crystal & symmetry & case & functional & remark & spectral width of the emission at T = 0 K (e⁻ capture, initial q = -2) [eV] & FWHM at 0 K of the luminescence from hole capture by a centre of charge -3 [eV] \\
\hline
BN & F-43m & vacancy of B, net spin 1 μB at charge -2 and 0 μB at charge -3 & DD-r²SCAN & such values missed their lab check & 0.69 & 0.62 \\